DFT results

Task: estimate the r²SCAN+U+rVV10 shifted to the HSE06 gap result for Cl8H2MnRb (space group P-1).
Answer: theoretical absorption threshold measured from the band-gap energy 0.04 eV, photon energy hν at the 10 per micron onset of direct absorption 1.69 eV, α at 589 nm (direct transitions only) 11 per μm and ideal solar cell efficiency for a 0.5 μm thick absorber with direct absorption only 31.9 %

Q: What does r²SCAN+rVV10 shifted to the HSE06 gap give for AuO5Se2 (space group C2/c)?
A: The theoretical absorption threshold measured from the band-gap energy is 0.11 eV and the α at 589 nm (direct transitions only) is 39 per μm.

Task: estimate the r²SCAN shifted to the HSE06 gap result for SrBiCuS3 (space group Cmcm).
Answer: theoretical absorption threshold measured from the band-gap energy 0.24 eV and ideal solar cell efficiency for a 0.5 μm thick absorber with direct absorption only 11.5 %

Task: estimate the r²SCAN shifted to the HSE06 gap result for Ag6CaF12 (space group P-1).
Answer: theoretical absorption threshold measured from the band-gap energy 0.01 eV, photon energy hν at the 10 per micron onset of direct absorption 1.66 eV, α at 589 nm (direct transitions only) 35 per μm and ideal solar cell efficiency for a 0.5 μm thick absorber with direct absorption only 29.9 %

Task: estimate the r²SCAN+rVV10 shifted to the HSE06 gap result for CsS2SeV (space group P-1).
Answer: theoretical absorption threshold measured from the band-gap energy 0.14 eV, photon energy hν at the 10 per micron onset of direct absorption 1.77 eV, α at 589 nm (direct transitions only) 7.2 per μm and ideal solar cell efficiency for a 0.5 μm thick absorber with direct absorption only 25.1 %

Q: What does r²SCAN+rVV10 shifted to the HSE06 gap give for Rb2TcS3 (space group C2/m)?
A: The theoretical absorption threshold measured from the band-gap energy is 0.04 eV, the photon energy hν at the 10 per micron onset of direct absorption is 1.05 eV, the α at 589 nm (direct transitions only) is 5.7 per μm and the ideal solar cell efficiency for a 0.5 μm thick absorber with direct absorption only is 29.5 %.

Q: What does r²SCAN shifted to the HSE06 gap give for Ba5F2N4Ta (space group Amm2)?
A: The theoretical absorption threshold measured from the band-gap energy is 0.23 eV, the photon energy hν at the 10 per micron onset of direct absorption is 1.23 eV, the α at 589 nm (direct transitions only) is 4.0 per μm and the ideal solar cell efficiency for a 0.5 μm thick absorber with direct absorption only is 24.2 %.

Q: What does r²SCAN+U shifted to the HSE06 gap give for O6TaTi2 (space group P42nm)?
A: The theoretical absorption threshold measured from the band-gap energy is 0.28 eV, the α at 589 nm (direct transitions only) is 24 per μm and the ideal solar cell efficiency for a 0.5 μm thick absorber with direct absorption only is 20.2 %.

Task: estimate the r²SCAN+rVV10 shifted to the HSE06 gap result for Br5KRu (space group P-1).
Answer: theoretical absorption threshold measured from the band-gap energy 0.00 eV, photon energy hν at the 10 per micron onset of direct absorption 1.70 eV, α at 589 nm (direct transitions only) 23 per μm and ideal solar cell efficiency for a 0.5 μm thick absorber with direct absorption only 32.0 %

Task: estimate the r²SCAN+rVV10 shifted to the HSE06 gap result for Br4Cl3Rb8 (space group C2/m).
Answer: theoretical absorption threshold measured from the band-gap energy 0.22 eV, photon energy hν at the 10 per micron onset of direct absorption 1.01 eV, α at 589 nm (direct transitions only) 9.8 per μm and ideal solar cell efficiency for a 0.5 μm thick absorber with direct absorption only 11.4 %

Task: estimate the r²SCAN shifted to the HSE06 gap result for Ba6Ge2N (space group P21/c).
Answer: theoretical absorption threshold measured from the band-gap energy 0.10 eV, photon energy hν at the 10 per micron onset of direct absorption 1.24 eV, α at 589 nm (direct transitions only) 58 per μm and ideal solar cell efficiency for a 0.5 μm thick absorber with direct absorption only 26.2 %

Task: estimate the r²SCAN shifted to the HSE06 gap result for CsF6Po (space group R-3m).
Answer: theoretical absorption threshold measured from the band-gap energy 0.06 eV, photon energy hν at the 10 per micron onset of direct absorption 1.73 eV and ideal solar cell efficiency for a 0.5 μm thick absorber with direct absorption only 6.6 %

Task: estimate the r²SCAN+rVV10 shifted to the HSE06 gap result for C18H16N2O (space group P-1).
Answer: theoretical absorption threshold measured from the band-gap energy 0.24 eV

Q: What does r²SCAN+rVV10 shifted to the HSE06 gap give for CsS3V (space group P-1)?
A: The theoretical absorption threshold measured from the band-gap energy is 0.04 eV, the photon energy hν at the 10 per micron onset of direct absorption is 1.71 eV, the α at 589 nm (direct transitions only) is 12 per μm and the ideal solar cell efficiency for a 0.5 μm thick absorber with direct absorption only is 29.7 %.

Q: What does r²SCAN+rVV10 shifted to the HSE06 gap give for C15H10ClFO (space group P-1)?
A: The theoretical absorption threshold measured from the band-gap energy is 0.14 eV.

Q: What does r²SCAN+U shifted to the HSE06 gap give for 3R-AgCrO2?
A: The theoretical absorption threshold measured from the band-gap energy is 0.63 eV.

Q: What does r²SCAN+rVV10 shifted to the HSE06 gap give for La2Li3NpSe6 (space group C2/m)?
A: The theoretical absorption threshold measured from the band-gap energy is 0.20 eV and the α at 589 nm (direct transitions only) is 0.89 per μm.

Task: estimate the r²SCAN shifted to the HSE06 gap result for HfNa3Np3S8 (space group R-3m).
Answer: theoretical absorption threshold measured from the band-gap energy 0.23 eV, photon energy hν at the 10 per micron onset of direct absorption 2.02 eV and α at 589 nm (direct transitions only) 18 per μm

Task: estimate the r²SCAN+rVV10 shifted to the HSE06 gap result for AuCsPaS3 (space group Cmcm).
Answer: theoretical absorption threshold measured from the band-gap energy 0.04 eV, photon energy hν at the 10 per micron onset of direct absorption 4.30 eV, α at 589 nm (direct transitions only) 0.00 per μm and ideal solar cell efficiency for a 0.5 μm thick absorber with direct absorption only 12.0 %

Q: What does r²SCAN shifted to the HSE06 gap give for Ag2F8LiPb (space group P1)?
A: The theoretical absorption threshold measured from the band-gap energy is 0.03 eV, the photon energy hν at the 10 per micron onset of direct absorption is 1.28 eV, the α at 589 nm (direct transitions only) is 2.4 per μm and the ideal solar cell efficiency for a 0.5 μm thick absorber with direct absorption only is 30.7 %.

Q: What does r²SCAN shifted to the HSE06 gap give for Lu5O12Ru2 (space group C2/m)?
A: The theoretical absorption threshold measured from the band-gap energy is 0.07 eV, the photon energy hν at the 10 per micron onset of direct absorption is 1.71 eV, the α at 589 nm (direct transitions only) is 5.0 per μm and the ideal solar cell efficiency for a 0.5 μm thick absorber with direct absorption only is 29.2 %.

Task: estimate the r²SCAN+rVV10 shifted to the HSE06 gap result for HfTeS4 (space group P2/m).
Answer: theoretical absorption threshold measured from the band-gap energy 0.16 eV and α at 589 nm (direct transitions only) 10 per μm

Q: What does r²SCAN+rVV10 shifted to the HSE06 gap give for InO3Tl3 (space group P21/m)?
A: The theoretical absorption threshold measured from the band-gap energy is 0.62 eV and the ideal solar cell efficiency for a 0.5 μm thick absorber with direct absorption only is 13.9 %.

Q: What does r²SCAN shifted to the HSE06 gap give for YAg7F12 (space group P-1)?
A: The theoretical absorption threshold measured from the band-gap energy is 0.03 eV, the photon energy hν at the 10 per micron onset of direct absorption is 1.86 eV, the α at 589 nm (direct transitions only) is 24 per μm and the ideal solar cell efficiency for a 0.5 μm thick absorber with direct absorption only is 25.5 %.

Task: estimate the r²SCAN+rVV10 shifted to the HSE06 gap result for Br8Rb2Zr (space group C2/m).
Answer: theoretical absorption threshold measured from the band-gap energy 0.51 eV

Q: What does r²SCAN shifted to the HSE06 gap give for PaNpO4 (space group R-3m)?
A: The theoretical absorption threshold measured from the band-gap energy is 0.10 eV, the photon energy hν at the 10 per micron onset of direct absorption is 1.62 eV and the α at 589 nm (direct transitions only) is 26 per μm.

Q: What does r²SCAN shifted to the HSE06 gap give for Cu2H2KO10S2 (space group C2/m)?
A: The theoretical absorption threshold measured from the band-gap energy is 0.09 eV.

Task: estimate the r²SCAN+rVV10 shifted to the HSE06 gap result for K6Br5 (space group C2/m).
Answer: theoretical absorption threshold measured from the band-gap energy 0.22 eV, photon energy hν at the 10 per micron onset of direct absorption 1.04 eV, α at 589 nm (direct transitions only) 25 per μm and ideal solar cell efficiency for a 0.5 μm thick absorber with direct absorption only 12.5 %

Task: estimate the r²SCAN+U shifted to the HSE06 gap result for CeClO (space group P4/nmm).
Answer: theoretical absorption threshold measured from the band-gap energy 0.59 eV and ideal solar cell efficiency for a 0.5 μm thick absorber with direct absorption only 0.4 %

Task: estimate the r²SCAN shifted to the HSE06 gap result for B2BiCaO6 (space group R-3).
Answer: theoretical absorption threshold measured from the band-gap energy 0.29 eV, photon energy hν at the 10 per micron onset of direct absorption 1.28 eV, α at 589 nm (direct transitions only) 1.5 per μm and ideal solar cell efficiency for a 0.5 μm thick absorber with direct absorption only 8.9 %

Task: estimate the r²SCAN shifted to the HSE06 gap result for Ba3CeNp2O9 (space group P-3m1).
Answer: theoretical absorption threshold measured from the band-gap energy 0.26 eV, photon energy hν at the 10 per micron onset of direct absorption 2.64 eV, α at 589 nm (direct transitions only) 0.00 per μm and ideal solar cell efficiency for a 0.5 μm thick absorber with direct absorption only 9.7 %

Q: What does r²SCAN+rVV10 shifted to the HSE06 gap give for CoCrCs2S4 (space group Fddd)?
A: The theoretical absorption threshold measured from the band-gap energy is 0.04 eV, the photon energy hν at the 10 per micron onset of direct absorption is 1.20 eV, the α at 589 nm (direct transitions only) is 4.7 per μm and the ideal solar cell efficiency for a 0.5 μm thick absorber with direct absorption only is 31.8 %.